Relaxed structures from a DFT study of SiMe3(NMe2) adsorbed on Pt(111), with a quarter layer of O in fcc hollows (2×2)

They can include metastable forms and reference structures, such as a clean host or a free molecule. Learned potentials proposed many of the starting structures, and made any amorphous part.

A slab (C5H15NO4Pt64Si), relaxed in r2SCAN+rVV10 with the first 32 atoms held:
90
Lattice="11.1024 0 0 -5.5512 9.615 0 0 0 29" pbc="T T F"
Pt 0 1.603 5
Pt 2.776 1.603 5
Pt 5.551 1.603 5
Pt 8.327 1.603 5
Pt -1.388 4.006 5
Pt 1.388 4.006 5
Pt 4.163 4.006 5
Pt 6.939 4.006 5
Pt -2.776 6.41 5
Pt 0 6.41 5
Pt 2.776 6.41 5
Pt 5.551 6.41 5
Pt -4.163 8.814 5
Pt -1.388 8.814 5
Pt 1.388 8.814 5
Pt 4.163 8.814 5
Pt 1.388 0.801 7.266
Pt 4.163 0.801 7.266
Pt 6.939 0.801 7.266
Pt 9.715 0.801 7.266
Pt 0 3.205 7.266
Pt 2.776 3.205 7.266
Pt 5.551 3.205 7.266
Pt 8.327 3.205 7.266
Pt -1.388 5.609 7.266
Pt 1.388 5.609 7.266
Pt 4.163 5.609 7.266
Pt 6.939 5.609 7.266
Pt -2.776 8.012 7.266
Pt 0 8.012 7.266
Pt 2.776 8.012 7.266
Pt 5.551 8.012 7.266
Pt -1.345 2.386 9.501
Pt 4.201 2.378 9.499
Pt -2.737 4.789 9.512
Pt 0.035 4.781 9.51
Pt 2.804 4.791 9.507
Pt 5.591 4.79 9.494
Pt -4.126 7.185 9.497
Pt 1.427 7.182 9.498
Pt -5.521 9.597 9.506
Pt -2.733 9.594 9.501
Pt 0.032 9.595 9.509
Pt 2.82 9.592 9.493
Pt 1.436 2.38 9.623
Pt 6.974 2.379 9.615
Pt -1.345 7.191 9.626
Pt 4.204 7.184 9.625
Pt 4.221 3.973 11.738
Pt -4.105 8.78 11.737
Pt 1.447 8.781 11.738
Pt 8.325 1.594 11.823
Pt 6.979 3.922 11.844
Pt -1.329 3.971 11.785
Pt 0.112 1.595 11.857
Pt 2.787 1.598 11.858
Pt 5.65 1.602 11.867
Pt 1.45 3.918 11.869
Pt -2.676 6.421 11.861
Pt 0.01 6.416 11.851
Pt 2.878 6.409 11.875
Pt 5.555 6.407 11.856
Pt -1.335 8.729 11.875
Pt 4.213 8.717 11.865
O 4.223 0.771 13.021
O 9.767 0.771 12.991
O 1.439 5.576 13.017
O 6.999 5.576 13.01
H -1.426 3.864 13.571
H 7.479 0.375 14.345
H 6.508 3.262 14.532
H 0.175 2.05 14.618
C -1.553 4.057 14.774
H -2.475 4.631 14.822
H -0.662 4.663 14.963
C 7.839 0.348 15.379
H 3.209 9.378 15.389
N -1.581 2.854 15.453
C -0.29 2.207 15.602
C 6.598 3.138 15.617
H 5.681 2.648 15.956
H 1.542 9.429 15.975
H -0.4 1.234 16.078
Si 8.049 2.068 16.063
H 6.632 4.131 16.07
H 0.388 2.824 16.202
C 8.273 1.963 17.917
H 9.145 1.364 18.187
H 7.4 1.493 18.377
H 8.396 2.954 18.359

A slab (C5H15NO4Pt64Si), relaxed in r2SCAN+rVV10 with the first 32 atoms held:
90
Lattice="11.1024 0 0 -5.5512 9.615 0 0 0 29" pbc="T T F"
Pt 0 1.603 5
Pt 2.776 1.603 5
Pt 5.551 1.603 5
Pt 8.327 1.603 5
Pt -1.388 4.006 5
Pt 1.388 4.006 5
Pt 4.163 4.006 5
Pt 6.939 4.006 5
Pt -2.776 6.41 5
Pt 0 6.41 5
Pt 2.776 6.41 5
Pt 5.551 6.41 5
Pt -4.163 8.814 5
Pt -1.388 8.814 5
Pt 1.388 8.814 5
Pt 4.163 8.814 5
Pt 1.388 0.801 7.266
Pt 4.163 0.801 7.266
Pt 6.939 0.801 7.266
Pt 9.715 0.801 7.266
Pt 0 3.205 7.266
Pt 2.776 3.205 7.266
Pt 5.551 3.205 7.266
Pt 8.327 3.205 7.266
Pt -1.388 5.609 7.266
Pt 1.388 5.609 7.266
Pt 4.163 5.609 7.266
Pt 6.939 5.609 7.266
Pt -2.776 8.012 7.266
Pt 0 8.012 7.266
Pt 2.776 8.012 7.266
Pt 5.551 8.012 7.266
Pt -1.352 2.378 9.494
Pt 4.206 2.376 9.493
Pt -2.747 4.791 9.507
Pt 0.041 4.787 9.499
Pt 2.809 4.79 9.509
Pt 5.597 4.788 9.498
Pt -4.123 7.194 9.511
Pt 1.428 7.185 9.501
Pt -5.516 9.591 9.512
Pt -2.738 9.587 9.501
Pt 0.03 9.597 9.506
Pt 2.818 9.595 9.496
Pt 1.427 2.385 9.615
Pt 6.984 2.382 9.625
Pt -1.343 7.181 9.623
Pt 4.203 7.183 9.627
Pt -1.329 3.972 11.738
Pt 4.223 3.971 11.738
Pt 1.446 8.78 11.736
Pt 0.094 1.609 11.845
Pt 2.783 1.608 11.823
Pt -4.103 8.78 11.786
Pt 5.661 1.607 11.865
Pt 8.332 1.601 11.856
Pt 1.439 3.92 11.867
Pt 6.991 3.917 11.875
Pt -2.667 6.399 11.869
Pt 0.01 6.402 11.858
Pt 2.876 6.406 11.875
Pt 5.552 6.398 11.851
Pt -1.325 8.72 11.855
Pt 4.204 8.722 11.861
O 4.217 0.769 12.989
O 9.774 0.765 13.01
O 1.445 5.572 13.021
O 6.993 5.58 13.017
H -4.051 8.92 13.572
H 3.453 2.947 14.347
H 0.464 2.354 14.537
H -1.678 8.423 14.609
C -4.276 8.934 14.776
H -5.23 9.452 14.829
H -4.361 7.861 14.964
H 4.622 2.126 15.378
C 3.659 2.64 15.377
N -3.24 9.553 15.451
C 0.621 2.339 15.62
C -2.04 8.749 15.595
H 0.596 3.38 15.957
H 3.76 3.548 15.979
Si 2.269 1.606 16.062
H -0.224 1.821 16.078
H -1.246 9.326 16.068
H -2.239 7.855 16.195
C 2.477 1.461 17.915
H 3.431 1 18.181
H 1.68 0.863 18.36
H 2.454 2.452 18.376

A slab (C5H15NO4Pt64Si), relaxed in r2SCAN+rVV10 with the first 32 atoms held:
90
Lattice="11.1024 0 0 -5.5512 9.615 0 0 0 29" pbc="T T F"
Pt 0 1.603 5
Pt 2.776 1.603 5
Pt 5.551 1.603 5
Pt 8.327 1.603 5
Pt -1.388 4.006 5
Pt 1.388 4.006 5
Pt 4.163 4.006 5
Pt 6.939 4.006 5
Pt -2.776 6.41 5
Pt 0 6.41 5
Pt 2.776 6.41 5
Pt 5.551 6.41 5
Pt -4.163 8.814 5
Pt -1.388 8.814 5
Pt 1.388 8.814 5
Pt 4.163 8.814 5
Pt 1.388 0.801 7.266
Pt 4.163 0.801 7.266
Pt 6.939 0.801 7.266
Pt 9.715 0.801 7.266
Pt 0 3.205 7.266
Pt 2.776 3.205 7.266
Pt 5.551 3.205 7.266
Pt 8.327 3.205 7.266
Pt -1.388 5.609 7.266
Pt 1.388 5.609 7.266
Pt 4.163 5.609 7.266
Pt 6.939 5.609 7.266
Pt -2.776 8.012 7.266
Pt 0 8.012 7.266
Pt 2.776 8.012 7.266
Pt 5.551 8.012 7.266
Pt -1.353 2.371 9.488
Pt 4.205 2.374 9.488
Pt -2.745 4.788 9.505
Pt 0.046 4.796 9.488
Pt 2.803 4.796 9.498
Pt 5.592 4.783 9.498
Pt -4.124 7.182 9.497
Pt -5.525 9.597 9.493
Pt -2.73 9.594 9.484
Pt 0.055 9.585 9.548
Pt 2.792 9.58 9.544
Pt 1.426 2.388 9.599
Pt 6.981 2.384 9.616
Pt -1.349 7.18 9.612
Pt 1.428 7.223 9.551
Pt 4.208 7.18 9.611
Pt -1.329 3.974 11.722
Pt 4.221 3.975 11.732
Pt -4.106 8.773 11.722
Pt 0.115 1.609 11.839
Pt 2.767 1.606 11.818
Pt 5.639 1.613 11.845
Pt 8.343 1.615 11.836
Pt 1.438 3.915 11.85
Pt 0.009 6.41 11.828
Pt 2.868 6.409 11.836
Pt -1.348 8.719 11.824
Pt 4.227 8.72 11.825
Pt 6.988 3.922 11.867
Pt -2.675 6.406 11.868
Pt 5.556 6.4 11.85
Pt 1.451 8.848 12.044
O 4.183 0.758 12.966
O 9.803 0.757 12.97
O 1.442 5.564 12.998
O 6.994 5.577 13.014
H 2.659 7.188 14.346
H 5.456 2.514 14.398
H 8.484 2.546 14.359
H 0.261 7.178 14.359
N 1.453 8.931 14.446
H -0.652 8.682 14.581
H 3.56 8.694 14.603
C 0.256 8.148 14.854
C 2.652 8.15 14.857
H 9.449 1.416 15.314
C 5.472 1.909 15.307
C 8.499 1.947 15.272
H 4.536 1.355 15.358
Si 7.001 0.868 15.476
H 0.266 7.973 15.935
H 2.628 7.957 15.935
H 8.463 2.644 16.116
H 5.503 2.6 16.157
C 7.031 0.304 17.272
H 0.605 9.341 17.575
H 2.375 9.363 17.553
H 7.026 1.22 17.869

A slab (C5H15NO4Pt64Si), relaxed in rev-vdW-DF2 with the first 32 atoms held:
90
Lattice="11.1835 0 0 -5.5917 9.6852 0 0 0 29.2117" pbc="T T F"
Pt 0 1.615 5.037
Pt 2.796 1.615 5.037
Pt 5.591 1.615 5.037
Pt 8.388 1.615 5.037
Pt -1.398 4.035 5.037
Pt 1.398 4.035 5.037
Pt 4.193 4.035 5.037
Pt 6.99 4.035 5.037
Pt -2.796 6.457 5.037
Pt 0 6.457 5.037
Pt 2.796 6.457 5.037
Pt 5.592 6.457 5.037
Pt -4.193 8.878 5.037
Pt -1.398 8.878 5.037
Pt 1.398 8.878 5.037
Pt 4.193 8.878 5.037
Pt 1.398 0.807 7.319
Pt 4.193 0.807 7.319
Pt 6.99 0.807 7.319
Pt 9.786 0.807 7.319
Pt 0 3.228 7.319
Pt 2.796 3.228 7.319
Pt 5.592 3.228 7.319
Pt 8.388 3.228 7.319
Pt -1.398 5.65 7.319
Pt 1.398 5.65 7.319
Pt 4.193 5.65 7.319
Pt 6.99 5.65 7.319
Pt -2.796 8.07 7.319
Pt 0 8.07 7.319
Pt 2.796 8.07 7.319
Pt 5.592 8.07 7.319
Pt -1.364 2.406 9.568
Pt 4.224 2.399 9.567
Pt -2.765 4.826 9.58
Pt 0.028 4.82 9.577
Pt 2.817 4.83 9.574
Pt 5.625 4.828 9.562
Pt -4.164 7.241 9.564
Pt 1.429 7.237 9.565
Pt -5.569 9.671 9.573
Pt -2.761 9.668 9.568
Pt 0.024 9.669 9.576
Pt 2.833 9.666 9.56
Pt 1.437 2.402 9.691
Pt 7.017 2.4 9.684
Pt -1.364 7.248 9.694
Pt 4.226 7.24 9.694
Pt 4.241 4.007 11.818
Pt -4.146 8.85 11.817
Pt 1.447 8.849 11.817
Pt 0.101 1.611 11.936
Pt 2.798 1.614 11.939
Pt 5.68 1.617 11.947
Pt 8.376 1.608 11.905
Pt -1.35 4.002 11.87
Pt 1.45 3.954 11.946
Pt 7.021 3.956 11.926
Pt -2.708 6.47 11.939
Pt 0 6.465 11.931
Pt 5.587 6.457 11.939
Pt 4.234 8.787 11.945
Pt 2.886 6.459 11.956
Pt -1.355 8.799 11.955
O 4.244 0.78 13.118
O 9.83 0.78 13.087
O 1.439 5.62 13.114
O 7.042 5.62 13.108
H -1.444 3.899 13.697
H 7.656 0.344 14.56
H 0.186 2.026 14.729
H 6.602 3.226 14.688
C -1.533 4.099 14.906
H -2.463 4.672 14.983
H -0.637 4.718 15.072
C 8.011 0.351 15.603
N -1.532 2.898 15.605
H 3.361 9.468 15.637
C -0.231 2.257 15.73
C 6.704 3.134 15.781
H 5.793 2.632 16.147
H 0.483 2.92 16.249
H 6.724 4.146 16.212
H 1.676 9.498 16.214
H -0.313 1.315 16.287
Si 8.184 2.098 16.25
C 8.423 2.051 18.114
H 9.316 1.474 18.398
H 8.527 3.064 18.529
H 7.555 1.573 18.595

A slab (C5H15NO4Pt64Si), relaxed in vdW-DF2 with the first 32 atoms held:
90
Lattice="11.6431 0 0 -5.8215 10.0832 0 0 0 30.4123" pbc="T T F"
Pt 0 1.681 5.244
Pt 2.911 1.681 5.244
Pt 5.821 1.681 5.244
Pt 8.732 1.681 5.244
Pt -1.456 4.201 5.244
Pt 1.456 4.201 5.244
Pt 4.366 4.201 5.244
Pt 7.277 4.201 5.244
Pt -2.911 6.722 5.244
Pt 0 6.722 5.244
Pt 2.911 6.722 5.244
Pt 5.821 6.722 5.244
Pt -4.366 9.243 5.244
Pt -1.456 9.243 5.244
Pt 1.456 9.243 5.244
Pt 4.366 9.243 5.244
Pt 1.456 0.84 7.62
Pt 4.366 0.84 7.62
Pt 7.277 0.84 7.62
Pt 10.188 0.84 7.62
Pt 0 3.361 7.62
Pt 2.911 3.361 7.62
Pt 5.821 3.361 7.62
Pt 8.732 3.361 7.62
Pt -1.456 5.882 7.62
Pt 1.456 5.882 7.62
Pt 4.366 5.882 7.62
Pt 7.277 5.882 7.62
Pt -2.911 8.402 7.62
Pt 0 8.402 7.62
Pt 2.911 8.402 7.62
Pt 5.821 8.402 7.62
Pt -1.409 2.5 9.96
Pt 4.405 2.491 9.959
Pt -2.872 5.022 9.973
Pt 0.04 5.015 9.967
Pt 2.938 5.026 9.971
Pt 5.867 5.025 9.954
Pt -4.329 7.531 9.956
Pt 1.498 7.526 9.956
Pt -5.794 10.066 9.971
Pt -2.866 10.062 9.961
Pt 0.031 10.063 9.971
Pt 2.962 10.059 9.951
Pt 1.51 2.493 10.082
Pt 7.314 2.491 10.07
Pt -1.408 7.543 10.081
Pt 4.411 7.531 10.086
Pt -1.38 4.155 12.339
Pt 4.436 4.162 12.297
Pt -4.301 9.202 12.295
Pt 1.527 9.2 12.29
Pt 8.709 1.683 12.418
Pt 7.33 4.07 12.443
Pt 0.156 1.685 12.469
Pt 2.899 1.69 12.47
Pt 5.963 1.692 12.474
Pt 1.528 4.067 12.475
Pt -2.77 6.747 12.456
Pt -0.016 6.742 12.451
Pt 3.056 6.733 12.491
Pt 5.798 6.731 12.476
Pt -1.394 9.116 12.483
Pt 4.424 9.099 12.482
O 10.247 0.803 13.522
O 1.51 5.841 13.545
O 7.354 5.838 13.534
O 4.438 0.803 13.555
H -1.488 4.14 14.395
H 7.973 0.793 15.212
H -0.053 2.097 15.422
H 6.947 3.726 15.439
C -1.559 4.395 15.527
H -2.443 5.021 15.621
H -0.651 4.976 15.715
C 8.245 0.757 16.269
N -1.625 3.213 16.324
H 9.136 0.129 16.359
C -0.354 2.475 16.409
C 7.066 3.617 16.521
H 7.43 0.262 16.807
H 0.444 3.128 16.78
H 6.141 3.177 16.907
Si 8.509 2.492 16.966
H 7.16 4.618 16.952
H -0.449 1.623 17.082
C 8.715 2.38 18.845
H 9.573 1.763 19.125
H 7.827 1.931 19.299
H 8.856 3.37 19.287
